DFT results

| formula | symmetry | system | theory | calculated widest gap in the density of states around EF [eV] | calculated E_gap (HOMO-LUMO) [eV] |
|---|---|---|---|---|---|
| tetragonal barium dioxide | I4/mmm, tetragonal | K incorporated on the Ba sublattice (K(Ba)), 1 in 8 | r2SCAN meta-GGA | 2.760 | 0.000 |
| ordered Hf0.25Ti0.75O2 | P2, monoclinic | neutral Ti vacancy defect (Vac(Ti)) (site 1 of 3), 24-atom cell | DFT (PBE) | 2.159 | 0.079 |